Si, complex of a Si self-interstitial and a substitutional Sb atom, charge 0, spin 1/2, about Cs symmetry, nucleus: Si with 4 Si at 2.33 to 2.36 Å, 5.25 Å from the atom with the most spin, mean of 2 alike | PBEsol on HSE06 geometries (remark: the isotropic part lacks core polarization) | A_iso(²⁹Si): -20.8 MHz | ²⁹Si dipolar hyperfine coupling T (A∥ = a_iso + 2T): -1.24 MHz